Computed values

Compound; Space group; Case; Functional; Remark; Top optical phonon [cm⁻¹]
GaB5N4P2; Amm2, no. 38; -; MACE-MPA-0+D3(BJ) (machine-learned potential); "doubtful: it relaxed to a cell whose proportions differ from the given one's by over 8%; without LO-TO splitting"; 1220
ReSSe; P6_3mc, no. 186; -; PBE+D3(BJ); without LO-TO splitting; 362
Li5TiNAs2; P4/mmm, no. 123; -; MACE-MPA-0 (machine-learned potential); without LO-TO splitting; 587
GaAl3As4; Amm2, no. 38; -2.4% equibiaxial strain in (100); GGA-PBEsol; without LO-TO splitting; 386